DFT results

gamma′-Ni₃Ti (element: Ni) was studied in r2SCAN, harmonic, where its root-mean-square displacement of Ni along one axis at 298 K by r2SCAN equals 0.064 Å. NiMgPr₂O₆ in P2₁/c (element: Ni) was studied in r2SCAN, harmonic, where its root-mean-square displacement of Ni along one axis at 298 K by r2SCAN equals 0.05 Å.